According to r2SCAN+rVV10, the band of the antisymmetric N-H stretch of weakly hydrogen-bonded NH2 bonded to Si (3 modes per cell) at the reacting site after the step N-H* + SiMe3(NMe2) → N-SiMe2(NMe2)* + CH4 on β-Si3N4(0001) with 6.0 NH2/nm² and 6.0 NH/nm² (1.5 nm² cell) (remark: such values missed their lab check in r2SCAN+rVV10; the product may have lower forms; rough for a hydrogen-bonded group) has a fundamental frequency in the Morse oscillator model of 3444 cm^-1.
According to r2SCAN+rVV10, the band of the O-H stretch of weakly hydrogen-bonded OH bonded to Si (the higher in wavenumber of 2 such; 4 modes per cell) at the reacting site after the step O-H* + MoOCl4 → O-MoOCl3* + HCl on hydroxylated α-cristobalite SiO2(101) (single silanols, 4.9 OH/nm²) (1.6 nm² cell) (remark: such values missed their lab check in r2SCAN+rVV10; the product may have lower forms; rough for a hydrogen-bonded group) has a fundamental frequency in the Morse oscillator model of 3555 cm^-1.